monolayer HfSSe on monolayer ZrS2, Se-Hf-S from the bottom, in the stacking halfway between AbC AcB and AbC BaC, sites lettered from the bottom, anions in capitals, strained to a common lattice by RPA@PBEsol on r2SCAN+rVV10 geometries (remark: not checked against measurements; sensitive to the layer spacing, which this method didn't relax) -> energy referenced to the AbC AcB stacking order 20.82 meV per unit cell
SnSSe (S-Sn-Se from the bottom) on SnSe2 bilayer in AbC CbA stacking, sites lettered from the bottom, anions in capitals, strained to a common lattice by r2SCAN+rVV10 (remark: not checked against measurements) -> energy referenced to the AbC AcB stacking order 83.00 meV per unit cell, interlayer spacing d (between the facing atomic planes) 3.841 Å, out-of-plane potential difference (top minus bottom, in vacuum) 319.5 mV
PtSSe-over-HfS2 heterostructure (S-Pt-Se upward) with a top-layer displacement of 5/12 along the long cell diagonal relative to AbC CbA stacking, sites lettered from the bottom, anions in capitals, strained to a common lattice, AbC AcB is at 1/3 by r2SCAN+rVV10 (remark: not checked against measurements) -> energy referenced to the AbC AcB stacking order 10.13 meV per unit cell, interlayer spacing d (between the facing atomic planes) 3.069 Å, out-of-plane potential difference (top minus bottom, in vacuum) 669.6 mV
monolayer ZrSSe on monolayer ZrS2, S-Zr-Se from the bottom, in the stacking halfway between AbC AcB and AbC BaC, sites lettered from the bottom, anions in capitals, strained to a common lattice by optB86b-vdW (remark: not checked against measurements; sensitive to the choice of valence shells) -> energy referenced to the AbC AcB stacking order 11.24 meV per unit cell, interlayer spacing d (between the facing atomic planes) 3.077 Å
PtSSe (S-Pt-Se from the bottom) on SnS2 bilayer in AbC CbA stacking, sites lettered from the bottom, anions in capitals, strained to a common lattice by r2SCAN+rVV10 (remark: not checked against measurements) -> energy referenced to the AbC AcB stacking order 80.37 meV per unit cell, interlayer spacing d (between the facing atomic planes) 3.699 Å, out-of-plane potential difference (top minus bottom, in vacuum) 673.1 mV
monolayer SnSSe on monolayer SnS2, Se-Sn-S from the bottom, in the stacking halfway between AbC AcB and AbC BaC, sites lettered from the bottom, anions in capitals, strained to a common lattice by LDA (remark: not checked against measurements) -> energy referenced to the AbC AcB stacking order 25.67 meV per unit cell, interlayer spacing d (between the facing atomic planes) 2.977 Å, out-of-plane potential difference (top minus bottom, in vacuum) -214.6 mV
antiparallel bilayer of CdI2-type ZnI2 midway between AbC AcB and AbC BaC stacking, sites lettered from the bottom, anions in capitals by LDA (remark: not checked against measurements) -> energy referenced to the AbC AcB stacking order 15.60 meV per unit cell, interlayer spacing d (between the facing atomic planes) 3.505 Å
monolayer SnSSe on monolayer PtSe2, Se-Sn-S from the bottom, in the stacking halfway between AbC AcB and AbC BaC, sites lettered from the bottom, anions in capitals, strained to a common lattice by LDA (remark: not checked against measurements; rough, as the gap is nearly or fully closed) -> energy referenced to the AbC AcB stacking order 18.92 meV per unit cell, interlayer spacing d (between the facing atomic planes) 2.946 Å, out-of-plane potential difference (top minus bottom, in vacuum) -196.3 mV